Computed values

compound, symmetry, case, functional, result
Co3Sn4, R-3m, on the lattice of Rh3Sn4, GGA-PBEsol, mean NN distance 2.742 Å; average Co-site bond length (8 nearest neighbors) 2.774 Å
CaSn2Cd3O6, "P4mm, no. 99", constrained to the CaSn2Zn3O6 lattice, r²SCAN+D3(BJ), mean NN distance 2.130 Å; average Cd-site bond length (4 nearest neighbors) 2.156 Å
AgNiI4, "C2, no. 5", "[010], [100] shear strain component = +1.5%", GGA-PBEsol, mean NN distance 2.511 Å; distance from nickel to the closest atom in its first coordination shell 2.461 Å; longest center-to-vertex distance in the Ni coordination polyhedron 2.472 Å
ZrIrSi, "Pnma, no. 62", constrained to the NbIrSi lattice, r²SCAN, mean NN distance 2.492 Å; average Zr-site bond length (15 nearest neighbors) 2.962 Å
NbCu3, "I4/mmm, no. 139", constrained to the NbPd3 lattice, r²SCAN, mean NN distance 2.760 Å; average Cu-site bond length (12 nearest neighbors) 2.787 Å
Cu2Te, "Cmcm, no. 63", "+2% (010) biaxial strain, out-of-plane dimension fixed", r²SCAN+D3(BJ), mean NN distance 2.509 Å; distance from tellurium to the closest atom in its first coordination shell 2.547 Å; longest center-to-vertex distance in the Te coordination polyhedron 2.550 Å
Hf4N2AsS, "P-6m2, no. 187", constrained to the Hf4C2AsS lattice, r²SCAN, mean NN distance 2.395 Å; average N-site bond length (6 nearest neighbors) 2.292 Å
CaV2In4, "I4/mmm, no. 139", constrained to the CaTi2In4 lattice, r²SCAN, mean NN distance 2.953 Å; average V-site bond length (10 nearest neighbors) 2.981 Å
Si6CSn4Ge, "P1, no. 1", "-1.5% (010) biaxial strain, out-of-plane dimension fixed", r²SCAN, mean NN distance 2.258 Å; distance from tin to the closest atom in its first coordination shell 2.504 Å; longest center-to-vertex distance in the Sn coordination polyhedron 2.629 Å
Cd7Sn2, "P-31m, no. 162", constrained to the In7Sn2 lattice, r²SCAN, mean NN distance 3.260 Å; average Cd-site bond length (12 nearest neighbors) 3.347 Å
InSiTe3, -, "sheet, +1.5% biaxial strain in its plane", HSE, mean NN distance 2.576 Å; separation of the outermost nuclei along the surface normal 3.723 Å; distance from tellurium to the closest atom in its first coordination shell 2.517 Å; longest center-to-vertex distance in the Te coordination polyhedron 2.517 Å
Sc2CuC2, "C2/m, no. 12", "uniaxial ε_[001] = -3%, ε⊥ = 0", r²SCAN, mean NN distance 2.021 Å; distance from scandium to the closest atom in its first coordination shell 2.178 Å; longest center-to-vertex distance in the Sc coordination polyhedron 2.396 Å
Ti4NbCo5, "P4/mmm, no. 123", "-2.4% (100) biaxial strain, out-of-plane dimension fixed", GGA-PBEsol, mean NN distance 2.477 Å; distance from titanium to the closest atom in its first coordination shell 2.413 Å; longest center-to-vertex distance in the Ti coordination polyhedron 2.497 Å
AuZn2, "Immm, no. 71", constrained to the AuAg2 lattice, GGA-PBEsol, mean NN distance 2.864 Å; average Zn-site bond length (12 nearest neighbors) 2.869 Å
Au5CoNi2, "I4/mmm, no. 139", constrained to the Ir5CoNi2 lattice, GGA-PBEsol, mean NN distance 2.627 Å; average Au-site bond length (12 nearest neighbors) 2.632 Å
V2CrC6, P6/mmm, on the lattice of V2CrB6, GGA-PBEsol, mean NN distance 1.753 Å; average C-site bond length (3 nearest neighbors) 1.695 Å
SC16 GaAs, "Pa-3, no. 205", "uniaxial ε_[110] = +2%, ε⊥ = 0", r²SCAN, mean NN distance 2.420 Å; distance from arsenic to the closest atom in its first coordination shell 2.416 Å; longest center-to-vertex distance in the As coordination polyhedron 2.549 Å
MgHg5Se6, "R32, no. 155", constrained to the MgPb5Se6 lattice, r²SCAN, mean NN distance 2.807 Å; average Hg-site bond length (5 nearest neighbors) 3.000 Å
KLiZnO2, "C2/m, no. 12", "uniaxial ε_[001] = +3.6%, ε⊥ = 0", r²SCAN, mean NN distance 2.134 Å; distance from oxygen to the closest atom in its first coordination shell 1.934 Å; longest center-to-vertex distance in the O coordination polyhedron 2.122 Å
Cd2Ge2PAs3, C2, on the lattice of Hg2Ge2PAs3, r²SCAN, mean NN distance 2.454 Å; average Cd-site bond length (4 nearest neighbors) 2.631 Å
InCuGeS3, Ama2, on the lattice of InCuSnS3, r²SCAN, mean NN distance 2.384 Å; average Ge-site bond length (6 nearest neighbors) 2.887 Å
gamma-SeO2, -, "[001], [100] shear strain component = +3.6%", r²SCAN+D3(BJ), mean NN distance 1.691 Å; distance from oxygen to the closest atom in its first coordination shell 1.632 Å; longest center-to-vertex distance in the O coordination polyhedron 1.816 Å
Ba2CdS3, "Pnma, no. 62", "[100], [001] shear strain component = +5.4%", r²SCAN, mean NN distance 2.757 Å; distance from cadmium to the closest atom in its first coordination shell 2.520 Å; longest center-to-vertex distance in the Cd coordination polyhedron 2.585 Å
AgAl3, "P63/mmc, no. 194", constrained to the RuAl3 lattice, r²SCAN, mean NN distance 2.511 Å; average Ag-site bond length (11 nearest neighbors) 2.657 Å
Cu2GeSSe2, Cmc21, +2.25% shear strain between [100] and [010], HSE, mean NN distance 2.313 Å; distance from copper to the closest atom in its first coordination shell 2.305 Å; longest center-to-vertex distance in the Cu coordination polyhedron 2.471 Å
Pb4SnS5, "R-3m, no. 166", "[11-20], [1-100] shear strain component = +6.75%", r²SCAN, mean NN distance 2.906 Å; distance from lead to the closest atom in its first coordination shell 2.924 Å; longest center-to-vertex distance in the Pb coordination polyhedron 3.043 Å
rocksaline MgMoN2, -, "[11-20], [0001] shear strain component = +4.5%", HSE, mean NN distance 2.084 Å; distance from molybdenum to the closest atom in its first coordination shell 2.082 Å; longest center-to-vertex distance in the Mo coordination polyhedron 2.121 Å
MnFe4Pd2Ni, "P4/mmm, no. 123", "uniaxial ε_[100] = +2.4%, ε⊥ = 0", r²SCAN, mean NN distance 2.616 Å; distance from nickel to the closest atom in its first coordination shell 2.528 Å; longest center-to-vertex distance in the Ni coordination polyhedron 2.734 Å
RbMnCl3, "P4/mbm, no. 127", "spiral order, spins rotating in 120° steps", GGA-PBEsol, mean NN distance 2.696 Å
Os4Al, "I4/m, no. 87", constrained to the Fe4Al lattice, GGA-PBEsol, mean NN distance 2.419 Å; average Os-site bond length (12 nearest neighbors) 2.537 Å
Cu2BrI, -, sheet, r²SCAN, mean NN distance 2.508 Å; separation of the outermost nuclei along the surface normal 3.686 Å; lattice parameter along the a axis 4.037 Å; average Cu-site bond length (7 nearest neighbors) 2.629 Å
Pt5NiSnSi2, "I-4m2, no. 119", constrained to the Pt5NiGeSi2 lattice, r²SCAN, mean NN distance 2.413 Å; average Sn-site bond length (8 nearest neighbors) 2.662 Å